Crystal; Case; Theory; Remark; Core-level C 1s binding-energy shift (relative to C bonded to 3 H and C in gaseous Hf(NEt2)4) [eV]
(101) surface of α-cristobalite SiO₂ with a single-silanol density of 4.9 nm⁻²; "C atom (in C8H19HfN2; bonded to 3 H and C; one of 4 alike) of the adsorbed product of the step O-Hf(NEt2)3* → O-Hf(NEt2)(NEtCHMe)* + HNEt2 (earlier: Hf(NEt2)4 binds at O-H and loses NEt2 as HNEt2), coverage 0.61 per nm²"; PBEsol ΔSCF on r2SCAN+rVV10 geometries; "not checked against measurements; the product may have lower forms"; -0.09